low-density amorphous InGaZnO4 (4.75 g/cm³), O atom (bonded to 2 In and 2 Zn; 2.73 Å from the defect) at an O vacancy holding two H (charge +2; as one H on metal and a hydroxyl; the missing O was bonded to 1 In and 3 Zn; nearest metals Zn at 1.9 Å, In at 1.9 Å, Zn at 2.0 Å, Zn at 3.1 Å and Zn at 3.2 Å) by LAK on r2SCAN geometries (remark: such values missed their lab check; a learned potential made the glass) -> nuclear quadrupole coupling constant C_Q of ¹⁷O 2.16 MHz
TaN (space group P-6m2), Ag migration by the vacancy mechanism, on N's site, paired with a vacancy of N, rich limits set by the pure elements or spontaneous vacancies, ignoring other compounds by r2SCAN meta-GGA (remark: this method missed its lab check; may not be converged with the cell's size; an upper bound; diffusion in real samples may be far faster) -> activation energy for diffusion including vacancy formation in the tantalum-rich limit 5.36 eV, activation energy for diffusion including vacancy formation in the nitrogen-rich limit 8.01 eV
bare Ag(111), ordered monolayer of the thiol C2H6S (R-SH → RS* + ½ H2, R = ethyl), 3.97 molecules per nm², 2 per cell by rev-vdW-DF2 (remark: without the metal adatoms that real thiolates bind) -> mean count of surface attachment bonds 2 per molecule, mean S_ads–Ag_surf bond length 2.52 Å
isolated Be⁰–Ar⁰ atom pair, lowest state found, E(AB) − E(A) − E(B) by scalar-relativistic MP2 (remark: not checked against measurements) -> energy relative to the separated atoms at R = 0.7 Å 98.60 eV, energy relative to the separated atoms at R = 0.8 Å 66.93 eV, energy relative to the separated atoms at R = 0.9 Å 44.66 eV, energy relative to the separated atoms at R = 1 Å 29.38 eV, energy relative to the separated atoms at R = 1.1 Å 19.29 eV, energy relative to the separated atoms at R = 1.2 Å 12.78 eV
substitutional F at the Co site 1.9 Å below the Co/Si-terminated CoSi2(110) surface, F shifts off the site during geometry optimization by RPBE on rescaled rev-vdW-DF2 geometries (remark: the same calculation in rev-vdW-DF2 missed its lab check on pure metals; metastable, as the impurity lies over 1 eV lower away from the site) -> E_sub (F from HF(g) − ½ H2(g), Co to FM bulk Co) 2.89 eV, solute segregation energy (zero at the corresponding site 3.8 Å deep, negative where this site is more stable) 0.12 eV
SiH3(NEt2) adsorbed on Si(100)-(2×1), with one Cl on each dimer atom, associative (non-dissociative) adsorption at 0.85 nm⁻² by HSE06-D3//r2SCAN+rVV10 (remark: not checked against measurements) -> adsorption energy (negative if bound) -0.42 eV
platinum-electrode stack, Pt(111)/a-SiO2/Pt(111), with one oxygen vacancy, 1.5 Å from the outermost electrode layer at interface 1, site with 2 Pt + 1 Si nearest neighbours, areal density 9.9×10¹³ cm⁻² by r2SCAN meta-GGA (remark: one site in one model) -> defect-to-electrode electron transfer (Bader charge analysis) 1.07, closest Si···Pt contact across the vacant site 2.33 Å
amorphous In-Ga-Zn-O (In:Ga:Zn = 2:1:2), mean spectrum of 8 random O atoms, defect-free, melt-quenched sample 3, broadened by 1 eV, energy scale aligned to the experimental peak of ZnO by LAK with a full core hole on r2SCAN geometries (remark: not checked against measurements; a learned potential made the glass) -> absorption cross-section at the only O K-edge peak 1.01 Mb
non-crystalline Al2O3 layer over a non-crystalline InGaZnO4 underlayer, O atom (bonded to 3 Al at 1.78 to 1.83 Å; 5.3 Å into the amorphous Al2O3 from the interface) in a stack by HSE06 ΔSCF (remark: atoms' shifts narrowly missed their lab check; one small model of the interface; the band offset between the layers probably has the wrong sign) -> O 1s chemical shift from the average binding energy in the bulk-like region of the amorphous InGaZnO4 0.55 eV
Al adatom on free-standing graphene with a divacancy, at its adsorption site by r2SCAN+rVV10 (remark: the spin state depends on the k-mesh) -> Hirshfeld spin population of Al, N↑ − N↓ 0.00 μB, total magnetic moment 0 μB
gallium mononitride (space group F-43m), (111) lamella of four hexagonal-stacked layers, both interfaces combined, period 49 Å by HSE06 on r2SCAN geometries (remark: not checked against measurements; a shift away from the gap comes only from the repetition) -> computed decrease in band gap 0.070 eV, VBM shift relative to the perfect crystal 0.079 eV, conduction band offset relative to the perfect crystal (positive upward) 0.009 eV
alpha-Al2O3 (space group R-3c), F migration by the vacancy mechanism, path: the lowest for long-range travel, on O's site, paired with a vacancy of O, charge +3 by HSE06 hybrid DFT (remark: the pair may not be bound; a rival form or path lies close; not checked against measurements) -> migration volume (positive if pressure raises the barrier) 2.0 Å³, slope of migration energy vs. tensile biaxial strain in the (001) plane -81 meV/%, minimum strain derivative of the migration barrier over orientations, uniaxial stress along [100] (tensile strain positive) -64 meV/%, highest change in migration barrier per unit tensile strain over all orientations, uniaxial stress along [100] 12 meV/%
monoclinic ZrO2, space group P21/c, doped with aluminum (6.25% of cation sites) and containing 1.56% compensating oxygen vacancies, Zr30Al2O63 SQS supercell, one configuration, matched to the polar phase's (111) plane at +2% biaxial strain, own lowest-energy orientation by r2SCAN meta-GGA (remark: not checked against measurements) -> short lattice constant of the pseudocubic cell 4.987 Å, median of the three pseudocubic lattice parameters 5.148 Å, longest pseudocubic lattice constant 5.305 Å
a-Si3N4 with 4.3 NH2/nm² and 4.3 NH/nm², MoO2Cl2 adsorbed on a full inhibitor layer of 1,2-ethanedithiol (bound by ethanedithiol + NH2* → C2H5S2* + NH3; 3.4 per nm²), 1.16 nm² periodic slab, gas held at 10 Pa by transition-state theory on r2SCAN+rVV10 (remark: not checked against measurements; one patch of a glass that a learned potential made; the reference layer relaxed to a lower form; the slab has a lower form; with estimated vibrations) -> log10 of the equilibrium site occupancy (fraction of sites) by the intact molecule at 400 °C, neglecting reactions -8.9
cleavage of the Ge–H bond in the GeH(SiH3)(OH)–H cluster model of SiGe by HF2⁻ in aqueous solution, 1 M etchant, 3 more waters treated explicitly, associative channel by DLPNO-CCSD(T)/CBS//B3LYP-D4 plus ωB97M-V/SMD solvation (remark: this method missed its lab check; ωB97M-V's barriers for Ge and SiGe are far above those from measured etch rates) -> maximum Gibbs energy rise from the reactants or any minimum to a later transition state at 25 °C 132.9 kJ/mol, base-10 logarithm of the per-bond Eyring rate in s⁻¹ at 25 °C and an etchant concentration of 1 mol L⁻¹ -10.5
CH2CHCHC* → CHCHCHC* + H* on Al/Ir-terminated IrAl(110) by harmonic transition-state theory on r2SCAN+rVV10//rev-vdW-DF2 (remark: the same calculation in rev-vdW-DF2 missed its lab check on barriers) -> lg(k_fwd/s⁻¹) at 200 °C 6.4, lg(k_fwd/s⁻¹) at 300 °C 7.6, lg(k_fwd/s⁻¹) at 400 °C 8.5, 300 °C reverse rate constant per site at unit coverages, log10(k/s⁻¹) 5.7
isolated Be⁰–Hg⁰ atom pair, lowest-energy state found, zero impact parameter, as a function of c.m. collision energy by scalar-relativistic PBE0 (remark: not checked against measurements) -> minimum interatomic separation R_min in a collision at 1 eV 1.965 Å, minimum interatomic separation R_min in a collision at 3 eV 1.707 Å, minimum interatomic separation R_min in a collision at 10 eV 1.395 Å, minimum interatomic separation R_min in a collision at 30 eV 1.111 Å, minimum interatomic separation R_min in a collision at 100 eV 0.835 Å, minimum interatomic separation R_min in a collision at 300 eV 0.607 Å
amorphous In-Ga-Zn-O (In:Ga:Zn = 5:1:6), Zn atom (bonded to 4 O at 1.93 to 2.13 Å), sample 4, generated by quenching, no defect introduced by LAK on r2SCAN geometries (remark: such values missed their lab check; a learned potential made the glass) -> ⁶⁷Zn quadrupolar coupling constant C_Q 27.3 MHz
gas-phase oxygen transfer Ir(EtCp) + N2O → IrO(EtCp) + N2 by PW6B95-D3(BJ)//ωB97X-D3(BJ) (remark: the same calculation in ωB97M-V missed its lab check on activation energies; strong spin-orbit coupling is left out) -> enthalpy barrier at 298 K with respect to the free reactants on the triplet potential energy surface -123.9 kJ/mol
isolated Pd⁰–Ba⁰ atom pair, lowest state found, E(AB) − E(A) − E(B) by scalar-relativistic PBE0 (remark: not checked against measurements) -> energy relative to the separated atoms at R = 0.8 Å 696.6 eV, energy relative to the separated atoms at R = 0.9 Å 438.1 eV, energy relative to the separated atoms at R = 1 Å 271.9 eV, energy relative to the separated atoms at R = 1.1 Å 168.5 eV, energy relative to the separated atoms at R = 1.2 Å 104.8 eV, energy relative to the separated atoms at R = 1.3 Å 65.37 eV
isolated K⁰–As⁰ atom pair, lowest state found, E(AB) − E(A) − E(B) by scalar-relativistic Hartree-Fock (remark: not checked against measurements) -> energy relative to the separated atoms at R = 0.5 Å 1192.0 eV, energy relative to the separated atoms at R = 0.6 Å 655.6 eV, energy relative to the separated atoms at R = 0.7 Å 397.0 eV, energy relative to the separated atoms at R = 0.8 Å 258.8 eV, energy relative to the separated atoms at R = 0.9 Å 174.4 eV, energy relative to the separated atoms at R = 1 Å 117.9 eV
interstitial H at the Σ5 (210)[001] symmetric tilt grain boundary in RuAl with the CsCl structure, area per solute atom of 1.19 nm² by RPBE (remark: not checked against measurements) -> interstitial segregation energy from bulk RuAl at the lowest-energy segregation site (negative if exothermic) -0.40 eV
amorphous SiO2 with 4.1 OH per nm², MoOCl4 adsorbed on a full inhibitor layer of trimethoxy(propyl)silane (bound by Si(nPr)(OMe)3 + H* → SiC5H13O2* + CH4O; 2.8 per nm²), 1.45 nm² cell by transition-state theory on HSE06-D3(BJ)//r2SCAN+rVV10 (remark: not checked against measurements; one patch of a glass that a learned potential made; the slab has a lower form; with estimated vibrations) -> lg(k_des/s⁻¹), molecular desorption, T = 250 °C 12.0, lg(k_des/s⁻¹), molecular desorption, T = 400 °C 13.1
an isolated pair of neutral Nb and Rh atoms, lowest electronic state found, classical scattering by the repulsive part of the potential, by centre-of-mass energy by scalar-relativistic r2SCAN (remark: not checked against measurements) -> momentum-transfer cross section at 100 eV 4.43 Å², momentum-transfer cross section at 300 eV 2.99 Å², momentum-transfer cross section at 1000 eV 1.76 Å², momentum-transfer cross section at 3000 eV 0.942 Å²
ZrO2 (space group P42/nmc), interstitial C by r2SCAN with HSE06 band edges (remark: a lower state may be missing; the host's gap may be too narrow) -> E(4+/2+) - E_VBM 3.54 eV, E_CBM - E(4+/2+) 2.17 eV, E(2+/0) - E_VBM 3.81 eV, E_CBM - E(2+/0) 1.90 eV
platinum dialuminide(3 3 1) slab (space group Fm-3m), outer planes as cut: Pt/Al/Al/Pt at depths of 0.0/0.3/1.0/1.4 Å by RPBE//rev-vdW-DF2 (remark: not checked against measurements) -> specific surface energy (at mid-range chemical potentials) 1.50 J m⁻²
Ru(0001) with no preadsorbed species, band of the antisymmetric C-H stretch of CH3 bonded to N (the higher in wavenumber of 2 such; 7 modes per cell) at the reacting site after the step Hf(NMe2)4 → Hf(NMe2)3* + NMe2*, supercell cross-section 1.0 nm² by r2SCAN+rVV10 (remark: not checked against measurements; the product may have lower forms) -> IR intensity per cell with the field normal to the surface 23 km/mol
near-interface V_O in a SiO2/Si3N4 stack, site in the amorphous SiO2 film, 2.7 Å off interface 1, CN = 2 (Si) by HSE06 hybrid DFT (remark: one site in one model; this method missed its lab check) -> vertical CTL (+2 → +1) referenced to the VBM of a-Si3N4 3.41 eV, relaxation energy after the vertical transition from charge +2 to +1 2.59 eV, mass-weighted displacement ΔQ between charge states +2 and +1 4.3 amu^½ Å
C2H6 adsorbed on the Mo(111) surface by r2SCAN+rVV10//rev-vdW-DF2 (remark: the same calculation in rev-vdW-DF2 missed its lab check) -> adsorption energy E_ads (negative = bound) -0.41 eV, ΔEf [CH4(g)/H2(g) reference] 0.39 eV
a 4-atom Fe cluster on monolayer MoS2, unreacted with the surface by rev-vdW-DF2 (remark: the same calculation in r2SCAN+rVV10 missed its lab check; the flat form isn't level) -> energy of the heaped or upright form less the flat-lying form -0.92 eV
the gas-phase dissociation P(SiH3)3⁻ → P(SiH3)2 + SiH3⁻ by ωB97M-V//ωB97X-D3(BJ) (remark: not checked against measurements; the ion is at best metastable) -> ΔE of dissociation at 0 K 1.62 eV
B-ditantalum pentoxide (space group C2/c), ruthenium in an interstitial position (Ru_i) by r2SCAN with HSE06 band edges (remark: a lower state may be missing; less sure for a partly filled d or f shell; an unsure finite-size correction; a charge may not be stable; the host's gap is unsure) -> E(4+/3+) - E_VBM 2.01 eV, E_CBM - E(4+/3+) 2.73 eV